First-principles data

According to r2SCAN+D4, an As atom occupying a Te lattice site (As$_{Te}$) in KTlTe$_{2}$ (I4/mcm, No. 140) (1/16 substitution) has a net spin moment of the cell of 1 μB and a largest spin moment on one atom of 0.511 μB. According to r²SCAN, a Fe atom occupying a Zn lattice site (Fe$_{Zn}$) (site 2 of 6) in MgZn$_{6}$Se$_{5}$Te$_{2}$ (R3m, No. 160) (1/18 substitution) has a net spin moment of the cell of 4 μB and a largest spin moment on one atom of 3.373 μB. At the TASK level, a P atom occupying an O lattice site (P$_{O}$) (5-fold site) in BaO$_{3}$ (Aea2, No. 41) (x_P = 8.33%) shows a net spin moment of the cell of 1 μB and a largest spin moment on one atom of 0.251 μB. According to SCAN+rVV10, a vanadium atom occupying an Ag lattice site in alpha-AgGaO$_{2}$ (R-3m, No. 166) (1/7 substitution) has a net spin moment of the cell of 2.074 μB and a largest spin moment on one atom of 1.930 μB. At the MS-PBEl level, Re substituting for Hg in Cu2HgSnTe4 (I-42m) (1 in 4) (remark: doubtful: the moment doesn't fit the electron count, so bands are partly filled on this k-mesh) shows a net spin moment of the cell of 0.630 μB and a largest spin moment on one atom of 0.373 μB. According to r2SCAN+D4, a Ga atom occupying a Cd lattice site (Ga$_{Cd}$) in Cs$_{2}$CdI$_{4}$ (P2$_{1}$/m, No. 11) (1/4 substitution) has a net spin moment of the cell of 1 μB and a largest spin moment on one atom of 0.294 μB. At the r2SCAN+D3(BJ)-ATM level, a vanadium atom occupying a Cd lattice site (site 2 of 2) in MgCd$_{2}$Hg$_{2}$Te$_{5}$ (Cm, No. 8) (1/6 substitution) shows a net spin moment of the cell of 3 μB and a largest spin moment on one atom of 2.642 μB. At the MS-PBEl level, N substituting for O (5-fold site) in KNbO3 (Amm2) (1 in 24) shows a net spin moment of the cell of 1 μB and a largest spin moment on one atom of 0.521 μB.